hybrid DFT (HSE06) predicts that the point defect N_Si in beta-Si₃N₄ (charge -2, spin 1/2, about C1 symmetry, nucleus: N with 2 N at 1.42 to 1.43 Å, part of the defect and with the most spin) has a ¹⁴N Fermi contact hyperfine constant of 39.6 MHz, a ¹⁴N anisotropic hyperfine constant b (A∥ = a + 2b) of 39.6 MHz, a quadrupolar coupling constant CQ for nitrogen-14 of 4.80 MHz, an electric field gradient asymmetry parameter of 0.26, a spin density integrated over the atom's Voronoi cell of 0.658 electrons and a local s-channel spin population (PAW-sphere projection) of 0.022 electrons.